Calculated properties

fluorite-type SrCl2 [No. 225], -4.5% biaxial strain in the (001) plane, other dimensions held by DFT-PBEsol -> avg. NN distance rNN 2.905 angstrom, minimum distance from Cl to its nearest neighbors 2.905 angstrom, maximum distance from Cl to its first-shell neighbors 2.905 angstrom
NiCu2Zn3 [No. 123] by BEEF-vdW -> V/N 13.1 Å^3/atom